Calculated properties

TiVO₃ (titanium vanadium oxide) (space group R-3, no. 148), Cl substitutional on O, 1 in 24 by SCAN+rVV10 → total spin moment per cell 1 μB, highest spin magnetic moment among all atomic sites 2.342 μB
(0 0 1) CrB-type strontium monogermanide surface, 14.5 Å film by HSE06 → calculated band-gap energy 0.00 eV
Mg2YAu (space group F-43m), Sc substituting for Y, 1 in 8 by optPBE-vdW → DOS within ~0.4 eV of EF 0.544 states/eV per atom
Ba2Y2Bi2S (space group I4/mmm), (100) surface, 12.9 Å film by HSE12s → calculated band-gap energy 0.00 eV
Ti₃Ir intermetallic (space group Immm, no. 71), neutral Ir monovacancy, 36-atom cell, Ti-rich by PBEsol → formation energy 1.42 eV
KCuHfS₃ (potassium copper hafnium sulfide) (space group Cmcm, no. 63), neutral Hf antisite on the Cu site, 36-atom cell, from the pure elements by r2SCAN → formation energy 0.76 eV
NbW₄S₅Se₅ (space group Cm, no. 8) by r2SCAN+D3(BJ) → mean atomic volume 19.4 A^3/atom
Pd₆Al intermetallic (space group R-3, no. 148) by r2SCAN → formation enthalpy -0.38 eV/atom
FePt2Ni (space group I-4m2), (100) surface, 3.7 Å film by HSE06 (remark: doubtful) → work function Φ 4.77 eV
VPt3S4Se4, sheet by PBEsol (remark: doubtful) → work function Φ 5.13 eV
ZrSn3S5Te3 (space group P3m1) by r2SCAN+D3(BJ) → lattice parameter a 3.804 Å, length of lattice vector c 25.19 Å
hexagonal magnesium diboride by HSE06 → DOS within ~0.2 eV of EF 0.197 states/eV per atom, average band velocity magnitude at EF 9.298 10⁵ m/s